DFT (r2SCAN) gives monoclinic PaPt2Th (P21/m) (remark: the magnetic order is undecided) a maximum on-site magnetic moment of 0.40 Bohr magnetons, a magnetisation μ0M of 0.00 T, a magnitude of the spin polarization at the Fermi level of 0.0 % and a min(E_non-FM) − EFM of -1.8 meV per magnetic atom.
DFT (r2SCAN) predicts that B2 NiZn (remark: the magnetic order is undecided) has a maximum on-site magnetic moment of 0.21 Bohr magnetons, a magnetisation μ0M of 0.10 T, a magnitude of the spin polarization at the Fermi level of 11 % and a min(E_non-FM) − EFM of 4 meV per magnetic atom.